{"compound": "MgScSe₂", "space_group": "P3̄m1", "method": "DFT (r2SCAN)", "ε_2 at 3 eV excluding the intraband (Drude) term": 0.69, "ε_2 at 5 eV excluding the intraband (Drude) term": 8.8}
{"compound": "NaCl-type AsLa", "method": "r2SCAN+rVV10", "5d orbital population per La atom (occupied states)": 1.9, "4f orbital population per La atom (occupied states)": 0.2, "occupied La 4f band center relative to the Fermi level [eV]": -1.15, "4s orbital population per As atom (occupied states)": 1.6, "occupied As 4s band center relative to the Fermi level [eV]": -9.53, "4p orbital population per As atom (occupied states)": 3.9}